We ran r2SCAN-D4//ωB97X-D3(BJ) on the association complex formed by MoO2Cl2 and In(CH3)3 in the gas phase before they exchange ligands to yield MoO2(CH3)Cl and In(CH3)2Cl (spin-zero state) (remark: not checked against measurements) and found that its enthalpy at 298 K relative to the separated reactants is -27.3 kJ/mol.
We ran optB88-vdW on rev-vdW-DF2 geometries on an ordered monolayer of the amine C4H11N (R-NH2 → RNH2*, R = butyl) on bare rutile GeO2(110) (3.74 molecules/nm², 2 per cell) (remark: not checked against measurements; sensitive to the slab's thickness) and found that its reaction energy per molecule (from the uncoated surface and the gas, negative if favourable) is -1.98 eV.
When a defect pair of silicon at the hafnium position and indium at the hafnium position in m-HfO2 (charge 0, spin 1/2, about C1 symmetry, nucleus: O with 1 Si at 1.73 Å and 1 Hf at 2.22 Å, with the most spin) is calculated with HSE06 (remark: a lower, rearranged state exists), the net p spin on the atom (in its PAW sphere) is 0.435 electrons.
We ran optB88-vdW//rev-vdW-DF2 on NbCl5* → NbCl4* + Cl* on NbSi2(10-12), Si-terminated, 6.5 CH3 nm⁻² precoverage (surface cell area 1.53 nm²) (remark: the same calculation in rev-vdW-DF2 missed its lab check on clean surfaces' barriers; the surface itself rearranges; the layer rearranges into a higher form than its reference, and a lower one may exist; may include a further rebuilding of the surface; getting through the layer probably has a higher barrier; it binds differently on the clean surface) and found that its energy of the transition state less that on the clean surface, both relative to the gas is 2.28 eV.
We ran RPBE on Al lattice diffusion in face-centred cubic Ir (remark: the same calculation in r2SCAN missed its lab check) and found that its activation energy including any defect formation is 3.85 eV.
We ran r2SCAN on an O atom (bonded to 2 In and 1 Ga; 2.31 Å from the defect) at an O vacancy with one H 3.5 Å away (charge -1; as H on metal; the missing O was bonded to 1 In and 2 Ga; the metals nearest to the vacant site are In at 1.5 Å, Ga at 1.7 Å, In at 2.6 Å, Ga at 2.9 Å and Ga at 3.2 Å) in amorphous In-Ga-Zn oxide (In:Ga:Zn = 1:2:1) (remark: such values missed their lab check; a learned potential made the glass; metals trap two of the electrons, and in HSE06 such forms are almost never as stable as charge +1) and found that its quadrupole coupling C_Q of ¹⁷O is 3.33 MHz and its field-gradient asymmetry η is 0.27.
When polar orthorhombic (Pca21) HfO2 with La on 6.25% of the cation sites and compensating vacancies on 1.56% of the O sites ((001) film at 0% biaxial strain, one quasi-random Hf30La2O63 cell, uniform polarization reversal through the tetragonal structure) is calculated with HSE06 on r2SCAN+rVV10 geometries (remark: not checked against measurements; the tetragonal structure is distorted), the switching barrier is 63.3 meV per formula unit.
We ran r2SCAN+rVV10 on a gain peak (mostly the O-H stretch of hydrogen-bonded OH bonded to Si; the higher in wavenumber of 2 such) in the infrared difference spectrum (after less before, reacting groups only, field normal to the surface, 20 cm-1 line width) of the step O-H* + MoO2Cl2 → O-MoO2Cl* + HCl on Si0.5Ge0.5(100) with each dimer bearing OH at its Si end and H at its Ge end, on alternating sides from dimer to dimer along the row (cell area 1.2 nm²) (remark: not checked against measurements; one random arrangement of the alloy; the product may have lower forms) and found that its infrared intensity gained (per cell, as that of one line of the same height) is 23 km/mol.
When an ordered monolayer of the phosphonic acid C6H2F5O3P (R-PO(OH)2 → RPO3H* + ½ H2, R = pentafluorophenyl) on bare Pt(111) (3.75 molecules per nm², 2 per cell) is calculated with rev-vdW-DF2 (remark: this kind of calculation missed its lab check; such changes were mostly too negative; includes a rearrangement of the surface), the change in work function on coating is -0.49 eV.
When Mn migration by the interstitial mechanism in MoP (P-6m2) is calculated with RPBE on r2SCAN geometries (remark: not checked against measurements), the migration barrier (along [001]) is 1.16 eV, the migration barrier (in all three dimensions) is 2.28 eV and the solution energy at the highest saddle (against bulk Mn) is 4.91 eV.
We ran RPBE on Sc on the Al site at the metastable Al3Sc(111)‖N-terminated wurtzite AlN(000-1) coincidence interface (one antisite atom per 1.16 nm², 4:13 coincidence of surface cells, 13.9° rotation, AlN strained by 3.2% and 3.2%) (remark: the same calculation in r2SCAN missed its lab check; an idealized interface, with no sites tried inside the AlN; the clean interface may be only metastable; the fracture surfaces are metastable; the conductor would break within itself first; includes a transfer of charge that parted faces wouldn't have) and found that its Rice-Wang change in the work of separation per antisite atom (negative if embrittling) (antisite atom on the AlN fracture surface) is -4.16 eV.
When a surface Ti atom (bonded to 8 Si, and to N of the adsorbate; 0.1 Å above the adsorbate-free surface's top heavy atom; one of 2 alike) beside intact adsorbed HfCp(NMe2)3 on bare, unpassivated (001) surface of the C54 polymorph of TiSi2 (at a coverage of 0.64/nm²) is calculated with r2SCAN ΔSCF on r2SCAN+rVV10 geometries (remark: its lab check passed, but had no case like this; the thin slab distorts; the surface is metastable, as it has a lower form; partly dissociated, with a bond stretched by over 18%; at best metastable, as a reacted form is lower), the core-level Ti 2p3/2 binding-energy shift (relative to the substrate's own line) is 0.75 eV, the initial-state part of the Ti 2p3/2 shift (relative to the substrate's own line) is 1.08 eV and the final-state (screening) part of the Ti 2p3/2 shift (relative to the substrate's own line) is -0.33 eV.